First-principles data

We ran r²SCAN on a Zn atom (bonded to 5 O at 1.97 to 2.28 Å) in amorphous InGaZnO4 quenched at 3 K/ps (defect-free, quenched sample 3) (remark: such values missed their lab check; a learned potential made the glass) and found that its ⁶⁷Zn C_Q is 18.0 MHz and its electric field gradient asymmetry parameter is 0.73.
When a Zn atom (bonded to 4 O; 2.49 Å from the defect) at interstitial H (charge -1; as a hydroxyl; nearest metals Zn at 2.5 Å, Zn at 2.5 Å, In at 2.6 Å, In at 2.9 Å and In at 3.0 Å) in amorphous phase of In-Ga-Zn-O with 4:2:3 cation stoichiometry is calculated with LAK on r²SCAN geometries (remark: such values missed their lab check; a learned potential made the glass; it may ionize in a larger cell; metals trap two of the electrons, and in HSE06 such forms are almost never as stable as charge +1), the ⁶⁷Zn C_Q is 42.2 MHz.
When a Zn atom (neighbours O at 1.96, 2.01 and 2.03 Å; H at 1.67 Å; nearest metal Zn at 2.83 Å; 1.67 Å from the defect) at an O vacancy holding one H (charge +1; as H on metal; the missing O was bonded to 1 In and 3 Zn; nearest metals Zn at 1.9 Å, Zn at 1.9 Å, Zn at 2.5 Å, In at 2.7 Å and In at 3.3 Å) in amorphous oxide of In and Zn in the atomic ratio 1:3 is calculated with HSE06 on r²SCAN geometries (remark: such values missed their lab check; a learned potential made the glass; the structure isn't a minimum in HSE06), the ⁶⁷Zn C_Q is 17.3 MHz and the electric field gradient asymmetry parameter is 0.59.
When a Zn atom (bonded to 6 O at 2.02 to 2.31 Å) in amorphous phase of In-Ga-Zn-O with 2:2:1 cation stoichiometry (defect-free, quenched sample 6) is calculated with r²SCAN with semicore states (remark: such values missed their lab check; a learned potential made the glass; the sign means little, as η is near 1), the ⁶⁷Zn C_Q is 16.7 MHz.
We ran HSE06 on r²SCAN geometries on a Zn atom (bonded to 4 O; 3.30 Å from the defect) at an O vacancy (charge +2; the missing O was bonded to 1 Ga and 2 Zn; nearest metals Ga at 1.8 Å, Zn at 2.6 Å, Zn at 3.0 Å, Zn at 3.3 Å and Zn at 3.5 Å) in amorphous In-Ga-Zn oxide (In:Ga:Zn = 1:3:6) (remark: such values missed their lab check; a learned potential made the glass; includes a lasting rearrangement of the glass) and found that its ⁶⁷Zn C_Q is 19.3 MHz.
We ran HSE06 on r²SCAN geometries on a Zn atom (bonded to 4 O; 3.87 Å from the defect) at an O vacancy (charge 0; the missing O was bonded to 2 In and 2 Zn; nearest metals In at 1.7 Å, Zn at 2.2 Å, In at 2.4 Å, Zn at 2.6 Å and Zn at 3.3 Å) in amorphous oxide of In and Zn in the atomic ratio 2:1 (remark: such values missed their lab check; a learned potential made the glass) and found that its ⁶⁷Zn C_Q is 22.4 MHz.
When a Zn atom (bonded to 4 O; 3.05 Å from the defect) at interstitial H (charge -1; as H on metal; nearest metals Zn at 1.8 Å, In at 1.8 Å, Ga at 2.6 Å, Zn at 2.9 Å and Zn at 3.0 Å) in amorphous phase of In-Ga-Zn-O with 1:3:2 cation stoichiometry is calculated with HSE06 on r²SCAN geometries (remark: such values missed their lab check; a learned potential made the glass; usually not the lowest form at this charge), the ⁶⁷Zn C_Q is 31.4 MHz.
We ran HSE06 on r²SCAN geometries on a Zn atom (bonded to 4 O at 1.87 to 2.09 Å) in amorphous phase of In-Ga-Zn-O with 4:1:1 cation stoichiometry (defect-free, quenched sample 4) (remark: such values missed their lab check; a learned potential made the glass) and found that its ⁶⁷Zn C_Q is 33.8 MHz.